CMo4N4Ta [P3m1, trigonal], neutral nitrogen vacancy (site 3 of 4), 40 atoms per supercell, pure elements as reference / hybrid DFT (HSE06) (remark: doubtful: it includes the strain energy of another functional's geometry) / E_form: 0.65 eV